TaSi2 (tantalum disilicide) (P6222, hexagonal), migration of the Nb interstitial
functional: r²SCAN
Nb magnetic moment at the saddle point: 0 μB
V_rel (saddle point): 25.2 Å^3
shortest Nb-Si interatomic distance at the saddle point: 2.36 angstrom
shortest Nb-Ta interatomic distance at the saddle point: 2.54 angstrom